Simulation summary

amorphous oxide of Ga and Zn in the atomic ratio 1:5, O atom (of those within 4 Å) whose 1s level changes most at an O vacancy holding one H (charge -1; with two electrons trapped on metals) / r²SCAN (remark: such values missed their lab check; a learned potential made the glass; some sites may ionize in a larger cell; some sites aren't minima in HSE06; most sites are probably less stable than at charge +1) / 25-site mean of the magnitude of C_Q = eQV_zz/h for O-17: 3.10 MHz / minimum magnitude of the ¹⁷O quadrupolar coupling constant C_Q over 25 sites: 1.11 MHz / maximum magnitude of the ¹⁷O quadrupolar coupling constant C_Q over 25 sites: 5.50 MHz / 1σ spread in the magnitude of C_Q(¹⁷O) across 25 sites: 1.20 MHz / mean absolute nuclear quadrupole coupling constant C_Q of oxygen-17 across the 3 sites bonded to 1 gallium and 2 zinc neighbours: 4.29 MHz / mean absolute nuclear quadrupole coupling constant C_Q of oxygen-17 across the 9 sites bonded to 1 gallium and 3 zinc neighbours: 2.75 MHz
amorphous In-Zn oxide (In:Zn = 1:2), O atom (bonded to 2 In and 2 Zn; 2.53 Å from the defect) at an O vacancy holding one H (charge +1; as H on metal; the missing O was bonded to 2 In and 2 Zn; nearest metals Zn at 2.0 Å, In at 2.1 Å, Zn at 2.1 Å, In at 2.5 Å and Zn at 2.9 Å) / HSE06 on r²SCAN geometries (remark: such values missed their lab check; a learned potential made the glass) / ¹⁷O quadrupole coupling C_Q (eQV_zz/h): -3.75 MHz
N2O adsorbed on GaN(0001), with NH2 on three in four of the top Ga atoms and NH3 on the rest, coverage 0.95 per nm², intact / RPBE-D3//r²SCAN+rVV10 (remark: not checked against measurements; the slab has an unscreened polarization field) / E_slab+ads − E_slab − E_ads,free: -0.18 eV
(101)-oriented alpha-cristobalite SiO₂ with a silanol number of 4.9 OH/nm2 (all single silanols), reaction O-Pd(acac)* + H2 → O-PdH* + Hacac (co-reactant's ligand exchange; following O-H* + Pd(acac)2 → O-Pd(acac)* + Hacac; the grafted Pd is bonded to one O and one OH of the surface), 1.63 nm² cell / r²SCAN+rVV10 / post-reaction HOMO level of the slab relative to E_vac (any gaseous by-product removed): -6.19 eV / energy of the slab's lowest unoccupied state relative to the vacuum level after reaction and removal of any gas-phase product: -3.01 eV / reaction-induced change in the cell's outward surface dipole, with any gaseous byproduct removed, relative to the surface before the step: -0.68 e Å
BF₃ adsorbed on fluorinated bixbyite Y₂O₃(111) with 3.1 bridging F per nm², coverage 0.52 per nm², intact / r²SCAN+rVV10 (remark: not checked against measurements) / E_slab+ads − E_slab − E_ads,free: -2.86 eV
ZB InP, Ag-for-In substitution (AgIn), net spin 1 μB at charge -1 and 0 μB at charge -2 / r²SCAN (remark: such values missed their lab check) / photoluminescence linewidth at 0 K for recombination of a conduction-band electron with the defect in charge state -1: 0.11 eV / free-to-bound emission linewidth at 0 K (hole capture in charge state -2): 0.10 eV
amorphous oxide of Ga and Zn in the atomic ratio 1:1, Zn atom (bonded to 4 O; 2.92 Å from the defect) at interstitial H (charge -1; as H on metal; nearest metals Ga at 1.5 Å, Zn at 2.8 Å, Zn at 2.9 Å, Ga at 3.1 Å and Ga at 3.2 Å) / LAK on r²SCAN geometries (remark: such values missed their lab check; a learned potential made the glass; usually not the lowest form at this charge) / ⁶⁷Zn quadrupolar coupling constant C_Q: -21.3 MHz
surface step CH₃NCH* → CH₃N* + CH* on aluminum/copper-terminated θ-CuAl₂(101) / rev-vdW-DF2 (remark: not checked against measurements) / reaction energy at infinite separation of the adsorbed species: -0.20 eV
the gas-phase protolysis SiCl4 + CH3CH2OH → SiCl3OCH2CH3 + HCl / ωB97M-V//ωB97X-D3(BJ) (remark: this method missed its lab check on activation energies; part of the path wasn't followed, so the barrier may be higher) / enthalpic barrier at 298 K from infinitely separated reactants along the singlet reaction path: 57.3 kJ/mol
ZrO₂(1̄11) (monoclinic, clean surface), Si atom (bonded to 2 H and 2 N, and to O of the surface) of intact adsorbed SiH2(NEt2)2, coverage 0.75 per nm² / r²SCAN on r²SCAN+rVV10 geometries / ground-state QTAIM charge of Si: 2.96 e / Bader charge on core-ionised Si, counting the hole's positive charge: 2.57 e / increase in the adsorbate's Bader electron population with the core hole (an overestimate of the charge transfer): 0.32
near-interfacial O_i defect in the SiO₂-on-4H-SiC(11̄00) structure, 4.7 Å into the amorphous SiO2 from interface 2, bonded to 1 O + 1 Si at charge 0, bonded to 2 Si at charge -2, Fermi level at the VBM of 4H-SiC, against O2 molecules / HSE06 (remark: one site in one model; not checked against measurements) / defect formation energy in charge state 0: 1.44 eV / defect formation energy in charge state -1: 2.83 eV / defect formation energy in charge state -2: 4.25 eV
Zr₄Al₃ (P6/mmm), randomly located aluminum vacancy defects (V_Al), 6.2 per 100 lattice sites, or 14% of the Al sites / LDA on PBEsol geometries / density of states at the Fermi level: 0.69 states/(eV atom)
InGaZnO4 (P2/m), N on O's site next to a vacancy of In, Ga and Zn ordered in rows, charge +1, C1 symmetry, local vibrational mode: the 2nd highest of 3 found about its light atoms, an asymmetric O-N-O stretch / r²SCAN (remark: the defect has a further local mode, which wasn't calculated) / proportion of the vibrational mode's kinetic energy localised on the nitrogen of the defect: 0.56 / modal KE fraction (O neighbour, 1.39 Å from defect N): 0.19 / modal KE fraction (O neighbour, 1.38 Å from defect N): 0.14
ordered Mg₀.₅Zn₀.₅Se (P4̄m2), O-for-Se substitution (OSe), an ordered alloy / DD-RSH-CAM (remark: a charge may not be stable) / transition level ε(0/+2) measured from the VBM: 0.17 eV / transition level ε(0/+2) measured down from the CBM: 3.58 eV
corundum (Al₂O₃), Y-for-Al substitution next to a La-for-Al substitution (YAl–LaAl), charge +2, spin 1, about C1 symmetry, nucleus: Y with 9 O at 2.03 to 2.83 Å, part of the defect, 6.12 Å from the atom with the most spin / HSE06 / integrated spin magnetization in the atom's Voronoi volume: -0.007 electrons / s-projected spin magnetization within the atom's PAW sphere: -0.001 electrons / p-orbital spin population in the atom's PAW sphere: -0.003 electrons / N_d↑ − N_d↓ in the atom's PAW sphere: -0.009 electrons / f-orbital spin population in the atom's PAW sphere: 0.001 electrons
HfO₂:(Al,Ta) in the polar Pca2₁ phase, on 6.25% and 6.25% of cation sites respectively, clamped to the polar phase's (001) plane at +2% biaxial strain, in its own lowest orientation, one quasi-random Hf28Al2Ta2O64 cell / r²SCAN+rVV10 / ECN of Al: 5.8 / mean Al bond length: 1.967 angstrom / ECN of Hf: 6.4 / mean Hf bond length: 2.125 angstrom / ECN of Ta: 6.1 / mean Ta bond length: 2.025 angstrom